{"compound": "monoclinic BePbS2", "space_group": "C2/m, #12", "method": "PET-OMAD-S (machine-learned potential)", "heat of formation [eV atom⁻¹]": -0.51}
{"compound": "Sn3PO4F3", "space_group": "R3", "method": "LDA", "remark": "doubtful: it includes the strain energy of another functional's geometry", "heat of formation [eV atom⁻¹]": -2.23}
{"compound": "rhombohedral Sc3Bi2", "space_group": "R-3m, #166", "method": "r2SCAN+rVV10", "heat of formation [eV atom⁻¹]": -0.57}
{"compound": "BaSnTeO6", "space_group": "P-6c2", "method": "r2SCAN+D3(BJ)-ATM", "heat of formation [eV atom⁻¹]": -1.99}
{"compound": "Ga4PAs3", "space_group": "Pm", "method": "PET-OMAD-S (machine-learned potential)", "heat of formation [eV atom⁻¹]": -0.33}
{"compound": "LaNiRuSn2", "space_group": "I-4m2", "method": "r2SCAN+rVV10", "heat of formation [eV atom⁻¹]": -0.43}
{"compound": "rhombohedral CdInBiTe", "space_group": "R3m, #160", "method": "r2SCAN+D3(BJ)", "remark": "doubtful: it includes the strain energy of another functional's geometry", "heat of formation [eV atom⁻¹]": -0.26}
{"compound": "orthorhombic PtPO2F6", "space_group": "Cmmm, #65", "method": "r2SCAN+D3(BJ)", "heat of formation [eV atom⁻¹]": -1.37}
{"compound": "monoclinic AuAsO2", "space_group": "P21/m, #11", "method": "r2SCAN", "remark": "doubtful: it relaxed to a cell whose proportions differ from the given one's by over 8%", "heat of formation [eV atom⁻¹]": -0.63}
{"compound": "rhombohedral RhCuAl4", "space_group": "R-3m, #166", "method": "PET-MAD-S 1.6 (machine-learned potential)", "heat of formation [eV atom⁻¹]": -0.46}
{"compound": "NaLaSe2", "space_group": "P-3m1", "method": "PBEsol", "heat of formation [eV atom⁻¹]": -1.66}
{"compound": "cubic Mg2NiPd", "space_group": "Fm-3m, #225", "method": "PBEsol", "heat of formation [eV atom⁻¹]": -0.38}
{"compound": "rhombohedral Ag2CaSnCl6", "space_group": "R3, #146", "method": "revTPSS", "remark": "doubtful: it includes the strain energy of another functional's geometry", "heat of formation [eV atom⁻¹]": -1.16}
{"compound": "monoclinic ordered CuScSe0.5S0.5Te", "space_group": "C2, #5", "method": "PBEsol", "heat of formation [eV atom⁻¹]": -0.91}
{"compound": "tetragonal LiTaN2", "space_group": "I-42d, #122", "method": "PBEsol", "heat of formation [eV atom⁻¹]": -1.03}
{"compound": "hexagonal ScAgAl", "space_group": "P-6m2, #187", "method": "r2SCAN", "heat of formation [eV atom⁻¹]": -0.40}
{"compound": "MgBe4S2Se3", "space_group": "R3m", "method": "PBEsol", "heat of formation [eV atom⁻¹]": -0.95}
{"compound": "alpha-Zn3V2O8", "method": "r2SCAN+rVV10", "heat of formation [eV atom⁻¹]": -2.19}
{"compound": "tetragonal Ag4Sc", "space_group": "I4/m, #87", "method": "WC", "remark": "doubtful: it includes the strain energy of another functional's geometry", "heat of formation [eV atom⁻¹]": -0.24}
{"compound": "InGaAlAs3", "space_group": "Pmm2", "method": "PBEsol", "heat of formation [eV atom⁻¹]": -0.30}
{"compound": "tetragonal Zr3Pd4Bi4", "space_group": "I-42m, #121", "method": "r2SCAN+SOC", "heat of formation [eV atom⁻¹]": -0.56}
{"compound": "trigonal CsAg3Se2", "space_group": "P-3m1, #164", "method": "PBEsol", "heat of formation [eV atom⁻¹]": -0.40}
{"compound": "orthorhombic La2ScGe2", "space_group": "Immm, #71", "method": "PET-OMAD-S (machine-learned potential)", "heat of formation [eV atom⁻¹]": -0.77}
{"compound": "monoclinic HfPt3S3Se5", "space_group": "Pm, #6", "method": "r2SCAN+rVV10", "remark": "doubtful: it includes the strain energy of another functional's geometry", "heat of formation [eV atom⁻¹]": -0.73}